Simulation summary

Compound	Symmetry	Functional	Electric field gradient Vzz at Pt [×10²¹ V/m²]	Pt-site field-gradient asymmetry parameter
PtYCa2Sr	P4/mmm	r2SCAN meta-GGA	30.0	0.00